Calculated properties

Task: estimate the r2SCAN result for HgMn2Ti3 (P4/mmm, tetragonal).
Answer: atomic volume 16.1 Å³/atom

Q: What does r2SCAN give for the (100) surface of Mo2O3 (P4/mbm)?
A: The vacuum work function is 5.66 eV.